Within LDA, RbCaF3 (P4/mbm) is found to have an E_form of -3.8 eV per atom.

Within MACE-MPA-0 (machine-learned potential), monoclinic Ba2SiSe3S2 (Cm) is found to have an E_form of -1.2 eV per atom.

Within GGA-PBEsol, monoclinic Ca4Zn2N2BiSb (Pm) is found to have an E_form of -0.8 eV per atom.

Within r²SCAN+SOC, HfTiSi (P-62m) is found to have an E_form of -0.8 eV per atom.

Within LAK, SrSO2 (Aea2) is found to have an E_form of -2.1 eV per atom.

Within GGA-PBEsol, cubic CoMgIn3 (Pm-3m) is found to have an E_form of 0.1 eV per atom.

ZrSnO4 (Pmma) was studied in GGA-PBEsol, where its E_form equals -2.6 eV per atom.

cubic Li2MgIn (Fm-3m) was studied in GGA-PBEsol, where its E_form equals -0.3 eV per atom.